First-principles data

[r2SCAN + SOC] In4SnS8 [R3m] (remark: The undoped crystal's own electrons and holes change the coefficient by 10 μV/K or more up to 10¹⁸ per cm³ at 600 K and up to 10¹⁹ at 900 K, and the second set's often at heavier doping and lower temperature too. Those values, of which some even have their sign reversed, hang on the gap, and on giving electrons and holes the same relaxation time. r2SCAN usually makes a gap too narrow. HSE06 gives these bands a gap of 1.26 eV): σ/τ (undoped, 600 K) = 0.0089 ×10¹⁸ per Ω m s, σ/τ (undoped, 900 K) = 0.17 ×10¹⁸ per Ω m s
[r2SCAN meta-GGA] CuInSSe [#9], for T = 300 K: 50% thermal conductivity accumulation frequency at 100 nm grain size = 42 cm⁻¹, 90% thermal conductivity accumulation frequency at 100 nm grain size = 78 cm⁻¹
[HSE06 + SOC] cubic AlF6K2Li [#225], n-type carriers: Seebeck coefficient at 600 K and a carrier concentration of 1e+18 cm⁻³ = -508 μV K⁻¹, Seebeck coefficient at 600 K and a carrier concentration of 1e+19 cm⁻³ = -312 μV K⁻¹, Seebeck coefficient at 600 K and a carrier concentration of 1e+20 cm⁻³ = -134 μV K⁻¹
[r2SCAN meta-GGA] EuIrP [#198]: V/N = 20.4 Å³/atom